Computed values

A Ga atom (bonded to 4 O at 1.78 to 1.88 Å) in amorphous In-Ga oxide (In:Ga = 1:1) (defect-free, quenched sample 8) was studied in HSE06 on r²SCAN geometries (remark: such values missed their lab check; a learned potential made the glass), where its quadrupole coupling C_Q of ⁷¹Ga equals -12.3 MHz.
Ti silicate Ti-O scission by HF with H$_{3}$O⁺ (aqueous, cluster model Ti(OSiH$_{3}$)$_{2}$(OH)-OSiH$_{3}$) (pathway with the new ligand coordinating to the metal first, 3 additional explicit waters, preformed etchant complex at 1 mol/L) was studied in ωB97M-V/SMD//B3LYP-D4 (remark: this method missed its lab check; includes the metal's uptake of water; the metal may hold too few waters; forms with a further bridge, which can be much lower, were left out), where its electronic energy of the reactant complex relative to the separated reactants equals -100.1 kJ/mol, its electronic energy of the first transition state relative to the separated reactants (Ti-F forms and H transfer) equals -73.4 kJ/mol, its electronic energy of the first intermediate relative to the separated reactants (with the bond whole and a new group other than water on the metal) equals -118.3 kJ/mol, its electronic energy of the second transition state relative to the separated reactants (H transfer) equals -116.3 kJ/mol, its electronic energy of the second intermediate relative to the separated reactants (with the bond whole and a new group other than water on the metal) equals -127.1 kJ/mol and its electronic energy of the third transition state relative to the separated reactants (Ti-O breaks) equals -84.3 kJ/mol.
Within PBEsol ΔSCF on r²SCAN+rVV10 geometries, a Cl atom (bonded to Al of the surface) of reacted Si2Cl6 (split into Cl5Si2 (on Al) and Cl (on Al)) on clean Al(111) (adsorbed at a surface density of 0.91 × 10¹⁴ per cm²) (remark: not checked against measurements; other products may be lower) is found to have a core-level Cl 2p3/2 binding-energy shift (relative to Cl bonded to Si in gaseous Si2Cl6, after adding the adsorbate-free surface's work function) of -4.06 eV.
the aqueous conversion of [Mn(C2H8N2)(OH)(H2O)2]⁺ (distorted trigonal bipyramidal, sextet, ligand bound by 2 amine N) to [Mn(C2H8N2)(OH)(H2O)4]⁺ (octahedral, sextet, ligand bound by 1 amine N) (balanced by liquid water; ligand, in any protonation state: ethylenediamine) was studied in ωB97M-V/SMD//B3LYP-D4 with no outer waters (remark: not checked against measurements), where its standard Gibbs energy change at 25 °C equals 24.6 kJ/mol.
Within HSE06-D3(BJ)//r²SCAN+rVV10, the etch step (*Ge)(*GeF)GeF2 + Cl2(g) → (*Ge)GeClF2 + *GeClF (Cl2 breaking the Ge-Ge chain bond; once the site has reacted with 1 F2) on Ge(110), with one F on each top Ge atom (1.36 nm² cell) (remark: not checked against measurements) is found to have a reaction energy (from the separated reactants to the product) of -2.57 eV.
Within r²SCAN+rVV10, the ligand transfer F* + AlCl3 → Cl* + AlFCl2, which hands Cl to a top Hf atom (originally bonded to 6 F) on (100) HfF$_{4}$ surface (1.52 nm² supercell) (remark: not checked against measurements) is found to have an adsorption energy before reaction (negative if bound) of -1.80 eV, a reaction energy (from the separated reactants to the separated products) of 0.00 eV, a reaction energy (from the separated reactants to the adsorbed products, before desorption) of -2.04 eV and a desorption energy of the gaseous product of 2.04 eV.
Within DD-RSH-CAM, Zn$_{\mathrm{Sb}}$ in stibnite antimony sulfide (substitutional on Wyckoff letter c (multiplicity 4), sulfur coordination number 6, mean neighbour distance 2.84 Å) (remark: this method missed its lab check) is found to have a transition level above valence band (+1/-1) of 0.61 eV and a transition level below conduction band (+1/-1) of 1.20 eV.
A loss peak (mostly the O-H stretch of hydrogen-bonded OH bonded to Si) in the infrared difference spectrum (after less before, reacting groups only, field normal to the surface, 20 cm-1 line width) of the step O-Hf(OMe)3* + H2S → O-Hf(OMe)2(SH)* + MeOH (earlier: Hf(OMe)4 monomer binds at O-H and loses OMe as MeOH) on α-cristobalite SiO$_{2}$(101) surface with 4.9 single silanol groups per nm² (1.6 nm² surface cell) was studied in r²SCAN+rVV10 (remark: such values missed their lab check in r2SCAN+rVV10; the product may have lower forms), where its harmonic wavenumber equals 3384 cm-1.
Mo on Ga's site in beta-Ga2O3 (C2/m) (on the Ga site with 6 O neighbours at a mean 2.00 Å, net spin 0 μB at charge +3 and 1 μB at charge +2, in a metastable form at charge +3) was studied in r²SCAN (remark: the host also self-traps holes; such energies were too low in their lab check), where its vertical photoionization energy (hole release from charge +3) equals 1.50 eV.
Within HSE06 ΔSCF, an N atom (bonded to 3 Ga at 1.87 to 1.88 Å; 3.6 Å from the defect's centre; 0.8 Å into the GaN from the interface at the N face (000-1) of GaN) at a Si dangling bond (backed by three N) (charge 0; spin moment 1 μB; 1.0 Å into the amorphous Si3N4 from the interface at the N face (000-1) of GaN) in a stack of Si$_{3}$N$_{4}$/GaN (polar faces) (remark: atoms' shifts narrowly missed their lab check; one small model of the interface; the mean of any spin-split line) is found to have a core-level N 1s binding-energy shift (relative to the same atom without the defect) of 0.00 eV.
the dissociation of adsorbed O$_{3}$ into O$_{2}$* and O* on Rh(111) bearing 1.3 hexafluoroacetylacetonate per nm² (1.57 nm² cell, hfac: hexafluoroacetylacetonate) was studied in optB88-vdW//rev-vdW-DF2 (remark: the same calculation in rev-vdW-DF2 missed its lab check on clean surfaces' barriers; no saddle, as the path falls straight to the products; a reactant or product has no intact minimum), where its energy of the proposed path's top above the separately adsorbed products equals 2.40 eV and its energy of the proposed path's top relative to the gas-phase reactant equals -2.90 eV.
Na$_{\mathrm{Sn}}$–H$_{\mathrm{i}}$ in alpha-stannous oxide (charge 0, C1 symmetry, local vibrational mode: the highest of 3, mainly a stretch of O-H) was studied in r²SCAN, where its share of the mode's kinetic energy (on the defect's H) equals 0.94, its share of the mode's kinetic energy (on an O 0.98 Å from the defect's H) equals 0.06 and its angle of the motion from the c axis (for the defect's H) equals 39 degrees.
Within harmonic transition-state theory on rev-vdW-DF2, the surface reaction WCl$_{6}$(ads) + AlH$_{3}$(ads) → WCl$_{5}$(ads) + AlH$_{3}$Cl(ads) on W(110) (remark: this method missed its lab check on barriers; close to its periodic image, so may depend on the cell's size; the path may rise further; only an estimate, as no saddle converged; further bonds break past the saddle) is found to have a log10 of the forward rate constant in s⁻¹ (200 °C, per site at unit coverages) of 6.8, a log10 of the forward rate constant in s⁻¹ (300 °C, per site at unit coverages) of 7.5, a log10 of the forward rate constant in s⁻¹ (400 °C, per site at unit coverages) of 8.1 and a log10 of the backward rate constant in s⁻¹ (300 °C, per site at unit coverages) of -25.9.
Within HSE06 on r²SCAN geometries, a Ga atom (bonded to 4 O; 3.15 Å from the defect) at interstitial H (charge -1; as a hydroxyl; nearest metals Zn at 2.4 Å, In at 2.5 Å, Zn at 2.6 Å, Zn at 3.0 Å and In at 3.0 Å) in a-In–Ga–Zn–O with cation ratio In:Ga:Zn = 2:1:2 (remark: such values missed their lab check; a learned potential made the glass; it may ionize in a larger cell; metals trap two of the electrons, and in HSE06 such forms are almost never as stable as charge +1; includes a lasting rearrangement of the glass) is found to have a quadrupole coupling C_Q of ⁷¹Ga of -18.0 MHz.
Sn$_{\mathrm{Hf}}$–Y$_{\mathrm{Hf}}$ in m-hafnia (charge 0, spin 1/2, about C1 symmetry, nucleus: Y with 7 O at 2.15 to 2.39 Å, part of the defect, 4.5 Å from the atom with the most spin) was studied in DD-PBE0 on HSE06 geometries, where its net spin on the atom (in its Voronoi cell) equals 0.009 electrons.
the transition state of the gas-phase ligand exchange SiH(N(CH3)2)3 + Zn(C2H5)2 → SiH(CH2CH3)(N(CH3)2)2 + Zn(N(CH3)2)(C2H5) (on the singlet surface) was studied in ωB97X-D3(BJ), where its Zn-N distance (forming bond) equals 2.15 Å and its Zn-N Mayer bond order (forming bond) equals 0.33.
the elementary step cyclo[CH(SiCl$_{2}$)CHCHCHCH]* → cyclo[CH(SiCl)CHCHCHCH]* + Cl* on Si-terminated HfSi (210), axes b < c < a was studied in optB88-vdW//rev-vdW-DF2 (remark: not checked against measurements), where its reaction energy (each species adsorbed separately) equals -0.42 eV.
one Pd adatom on adsorbate-free anatase TiO$_{2}$(101) was studied in transition-state theory on HSE06//r²SCAN+rVV10 with r²SCAN+rVV10's prefactor (remark: the same calculation in r2SCAN+rVV10 missed its lab check on barriers; only a scale, as the barrier is under 3 kT), where its rate per path of hopping in the second easiest direction (25 °C) equals 4.5e+12 s⁻¹, its rate per path of hopping in the second easiest direction (100 °C) equals 5.2e+12 s⁻¹, its rate per path of hopping in the second easiest direction (250 °C) equals 6.2e+12 s⁻¹ and its rate per path of hopping in the second easiest direction (400 °C) equals 6.8e+12 s⁻¹.
the aqueous species Mn(C$_{2}$H$_{5}$O$_{7}$P$_{2}$)(H$_{2}$O)$_{4}$⁻ (octahedral, sextet, ligand bound by 2 phosphoryl O, protonated at alcohol O and phosphoryl O; ligand, in any protonation state: 1-hydroxyethane-1,1-diphosphonate) was studied in B3LYP-D4/C-PCM with no outer waters, where its O-H bond length of the most positive H equals 0.971 Å, its zero-point energy equals 506.9 kJ/mol and its coordination number of Mn equals 6.
La- and Nb-codoped o-ZrO$_{2}$ (Pca2₁), La at 6.25% and Nb at 6.25% of the cation sublattice (biaxially strained (+2%) (001) film, single Zr$_{28}$La$_{2}$Nb$_{2}$O$_{64}$ SQS, coherent polarization reversal by exchange of the polar and nonpolar spacer layers) was studied in r²SCAN (remark: the same calculation in r2SCAN+rVV10 missed its lab check; real films switch at far lower fields), where its intrinsic coercive field from the path's steepest slope (forward) equals 16.1 MV/cm and its intrinsic coercive field from the path's steepest slope (backward) equals 20.3 MV/cm.
gaseous IrOF4 (name: tetrafluorooxoiridium) was studied in binary-encounter-Bethe (BEB) theory on G0W0 levels//ωB97X-D3(BJ) (remark: not checked against measurements), where its total electron-impact ionization cross section at 100 eV equals 10.8 Å², its total electron-impact ionization cross section at 200 eV equals 9.87 Å², its total electron-impact ionization cross section at 500 eV equals 6.53 Å² and its total electron-impact ionization cross section at 1000 eV equals 4.16 Å².
A gain peak (mostly the antisymmetric C-H stretch of CH3 bonded to C) in the infrared difference spectrum (after less before, reacting groups only, field normal to the surface, 20 cm-1 line width) of the step ZnEt2 → ZnEt* + Et* on O/Ru(0001) at θ = 1/4 ML, hcp hollow sites, (2×2) (1.0 nm² surface cell) was studied in r²SCAN+rVV10 (remark: not checked against measurements; the product may have lower forms), where its infrared intensity gained (per cell, as that of one line of the same height) equals 20 km/mol.
The reaction Ta-O + HCl → Ta-Cl + H-O of one molecule with one Ta-O bond in a-Ta$_{2}$O$_{5}$ (for one 2.01 Å Ta–O bond chosen for its low-energy transition state, attacked Ta coordinated by 5 O, leaving O by 3 Ta, Ta–O–Ta angles 100° and 141° to that bond) was studied in r²SCAN+rVV10 (remark: a learned potential made the glass; the attacked bond doesn't fully break), where its zero-point correction to the transition-state energy (relative to the free gas and the empty glass) equals 0.02 eV and its zero-point correction to the reaction energy (from the free gas and the empty glass) equals 0.15 eV.
Within LC-ωPBE-D3(BJ)/SMD//B3LYP-D4, the splitting of the silicon–nitrogen bond of SiF$_{2}$-NH in the SiF$_{2}$NH(SiH$_{2}$NH)$_{3}$ ring, a molecular model of silicon nitride, on reaction with H$_{3}$PO$_{4}$ in water (3 added explicit waters, c(etchant) = 1 mol/L, associative path instead of the lowest path located) (remark: this method missed its lab check; ωB97M-V's Si-N barriers are far below those from measured etch rates) is found to have a Gibbs energy barrier at 25 °C (largest rise from the reactants or any minimum reached first) of 43.0 kJ/mol.
Within PBEsol ΔSCF on r²SCAN+rVV10 geometries, a surface Y atom (bonded to 5 O, and to Cl of the adsorbate; 0.9 Å below the adsorbate-free surface's top heavy atom; one of 3 alike) beside reacted SiMe3Cl (split into C3H9Si (on O and Y) and Cl (on Y)) on clean bixbyite Y$_{2}$O$_{3}$(111) surface (adsorbed at a surface density of 0.52 × 10¹⁴ per cm²) (remark: its lab check passed, but had no case like this; other products may be lower; less sure for a transition metal in a compound) is found to have a core-level Y 3d5/2 binding-energy shift (relative to the substrate's own line) of 0.24 eV.
Vacancy-mediated Cr diffusion in Ru$_{2}$Al$_{3}$ (I4/mmm) (substitutional on the Ru site, paired with a Ru vacancy, chemical potentials limited by the elemental phases or spontaneous vacancy formation, competing compounds neglected) was studied in RPBE on r²SCAN geometries (remark: the same calculation in r2SCAN missed its lab check; an upper bound; diffusion in real samples may be far faster), where its activation energy of diffusion with equilibrium vacancies (Ru-rich) equals 5.17 eV and its activation energy of diffusion with equilibrium vacancies (Al-rich) equals 3.49 eV.
Within rev-vdW-DF2, CH$_{2}$CHNCH$_{2}$* on Al-terminated NiAl(100) (remark: this method missed its lab check on binding energies) is found to have a harmonic free energy of adsorption at 10 Pa (200 °C) of -1.94 eV, a harmonic free energy of adsorption at 10 Pa (300 °C) of -1.64 eV and a harmonic free energy of adsorption at 10 Pa (400 °C) of -1.35 eV.
An O atom (bonded to 4 In; 3.40 Å from the defect) at interstitial H (charge +1; as a hydroxyl; nearest metals In at 2.5 Å, In at 2.6 Å, In at 2.6 Å, In at 3.0 Å and In at 3.4 Å) in amorphous In2O3 was studied in r²SCAN (remark: not checked against measurements; a learned potential made the glass; without the cell's charged background, about 0.2 eV higher per unit of positive charge; with the core hole its sign may differ), where its initial-state O 1s binding-energy shift (relative to its element's mean in the defect-free film) equals -0.07 eV and its initial-state O 1s binding-energy shift (relative to the same atom without the defect) equals 0.08 eV.
the reaction ScCp2Cl* → ScCp2* + Cl* on Al/Sc-terminated Al3Sc(111) precovered with 6.9 Cl per nm² (2.03 nm² cell) was studied in harmonic transition-state theory on rev-vdW-DF2 (remark: this method missed its lab check on clean surfaces' barriers; an adsorbed state may be short-lived; the barrier may be too high, as the path starts above the reactants' lowest state; may be too fast, as any rise to the separated fragments isn't counted), where its log10 of the forward rate constant in s⁻¹ (200 °C) equals 2.6, its log10 of the forward rate constant in s⁻¹ (300 °C) equals 4.2 and its log10 of the forward rate constant in s⁻¹ (400 °C) equals 5.2.
C$_{\mathrm{Si}}$–C$_{\mathrm{i}}$ in 4H-silicon carbide (4H polytype, charge +1, spin 1/2, on the quasi-cubic site of Si, about Cs symmetry, nucleus: Si with 4 C at 1.87 to 1.89 Å, 2.75 Å from the atom with the most spin, mean of 2 alike) was studied in PBEsol on HSE06 geometries (remark: the isotropic part lacks core polarization), where its isotropic ²⁹Si hyperfine coupling a equals -53.9 MHz and its axial ²⁹Si hyperfine coupling b (A∥ = a + 2b) equals -4.72 MHz.
adsorbed H atom on the Si-terminated (112) surface of tetragonal MoSi$_{2}$ carrying 9.7 preadsorbed CO per nm² (supercell area of 1.24 nm²) was studied in r²SCAN+rVV10//rev-vdW-DF2 (remark: the same calculation in rev-vdW-DF2 missed its lab check on clean surfaces; the surface itself rearranges; the layer rearranges into a lower form than its reference; may include a further rebuilding of the surface), where its formation energy (against H2(g)) equals 2.17 eV and its change in adsorption energy from the clean surface (positive if weaker) equals 2.79 eV.
An O atom (bonded to W, and to Al of the surface) of intact adsorbed WOCl4 on clean α-Al$_{2}$O$_{3}$(0001) (adsorbed at a surface density of 0.73 × 10¹⁴ per cm²) was studied in r²SCAN ΔSCF on r²SCAN+rVV10 geometries (remark: not checked against measurements; partly dissociated, with a bond stretched by over 18%; at best metastable, as a reacted form is lower; a bond of the surface opens), where its initial-state part of the O 1s shift (relative to O bonded to W in gaseous WOCl4) equals -0.36 eV.